Calculated properties

α-Ta2C in P-3m1 was studied in DFT-r2SCAN, where its C13 equals 146.9 GPa, its C33 equals 530.7 GPa, its C44 equals 135.5 GPa, its Poisson's ratio from the Hill-averaged bulk and shear moduli equals 0.268, its longitudinal sound velocity vl (polycrystalline) equals 5.606 km/s and its shear sound speed (polycrystalline) equals 3.155 km/s.
Measurements on Gd (P63/mmc) find a saturation moment per atom of 7.63 μB (0 K). Within DFT-HSE06, hcp Gd in P63/mmc, No. 194 is found to have a net magnetic moment μ of 7.8 μB per atom.
Within DFT (LDA), MnFe3 in P2/m, No. 10 is found to have a near-Fermi-level density of states (DOS, window half-width ≈ 0.2 eV) of 1.155 states/eV per atom, a ⟨vF⟩ of 2.686 10⁵ m/s, a near-EF spin polarization of 36.74 % and a maximum site-projected spin moment of 2.032 μB.
Within DFT-PBEsol, Ni2AuCuSn4 in P-31m, No. 162 is found to have a near-Fermi-level density of states (DOS, window half-width ≈ 0.4 eV) of 0.431 states/eV per atom, a largest normal-mode wavenumber at the simulation cell's Brillouin-zone center of 243.5 cm⁻¹ and a configurational energy (P-3m1 ordering taken as zero) of 8.593 meV/atom.
W2PdPtNi2 in P4mm, No. 99 was studied in PET-OMat-S (machine-learned potential), where its C44 equals 117.9 GPa, its Poisson's ratio from the Hill-averaged bulk and shear moduli equals 0.340, its longitudinal sound velocity vl (polycrystalline) equals 4.694 km/s, its shear sound speed (polycrystalline) equals 2.309 km/s and its Debye temperature derived from elastic moduli equals 320.1 K.
cubic Na3SbSe4 in I-43m was studied in HSE06@PBE, where its calculated smallest direct gap equals 1.791 eV.
MgIn2Se2Te2 in C2 (-1.2% biaxial strain in the (001) plane) was studied in DFT (LDA), where its calculated smallest direct gap equals 0.888 eV.
IrCu in Pm-3m, No. 221 was studied in DFT-PBEsol, where its near-Fermi-level density of states (DOS, window half-width ≈ 0.2 eV) equals 1.547 states/eV per atom, its ⟨vF⟩ equals 3.299 10⁵ m/s, its near-EF spin polarization equals -2.01 % and its maximum site-projected spin moment equals 0.388 μB.
Within DFT-HSE06, B8P6SbAs in Amm2, No. 38 (uniaxial [001] strain of -3.6%, laterally clamped) is found to have a calculated band gap of 1.3 eV.
Hf4MoS8Te2 in P3m1, No. 156 was studied in rVV10, where its C33 equals 45.20 GPa, its C44 equals 10.89 GPa and its Poisson's ratio from the Hill-averaged bulk and shear moduli equals 0.241.
Within DFT-r2SCAN, Pd4AuCuSn2 in Pmmm is found to have a unit-cell edge length a of 3.946 Å, a unit-cell parameter b of 4.002 Å, a lattice parameter c of 8.195 Å, a mass density of 11.85 g/cc, a mean nearest-neighbour distance of 2.780 Å and a shortest bond length from Sn to its first coordination sphere of 2.764 Å.
InSbS in C2/m was studied in r²SCAN+D3(BJ), where its electron effective mass m* equals 0.20 m₀.